Computed values

At the DD-r2SCAN level, Al on Si's site next to Sc on Si's site in 4H-SiC (P63mc) (in its lowest form at each charge) (remark: the pair may not be bound; not checked against measurements) shows a minimum principal component of the elastic dipole tensor, charge state -2, Fermi level at the valence band maximum (positive for expansion) of 19.0 eV, a middle of the three eigenvalues of the elastic dipole P, charge state q = -2, Fermi level pinned at the VBM, P > 0 for expansion of 20.3 eV and a highest principal component of the elastic dipole tensor, P_max (charge state -2, Fermi level at the valence band maximum, positive for expansion of the host) of 22.0 eV.
According to r2SCAN, a nearest-neighbor v_O–Ta_Zr pair in monoclinic zirconium oxide (in its lowest form at each charge) (remark: not checked against measurements) has a minimum principal component of the elastic dipole tensor, charge state -1, Fermi level at the valence band maximum (positive for expansion) of -7.9 eV, a middle of the three eigenvalues of the elastic dipole P, charge state q = -1, Fermi level pinned at the VBM, P > 0 for expansion of -5.0 eV and a highest principal component of the elastic dipole tensor, P_max (charge state -1, Fermi level at the valence band maximum, positive for expansion of the host) of -0.7 eV.